Simulation summary

When Zr$_6$C$_3$O$_2$ [No. 12] is calculated with HSE06 hybrid DFT, the DOS within ~0.4 eV of E$_F$ is 0.247 states/eV per atom.